DFT results

## SiMe2(NMe2)2 adsorbed on α-cristobalite SiO2(101) with 2.4 OSiMe3 and 2.4 OH per nm², adsorbed without dissociation, 0.61/nm²
ωB97M-V//r2SCAN+rVV10 results
remark: not checked against measurements; one of several forms of this termination
E_ads (negative for stable adsorption): -0.77 eV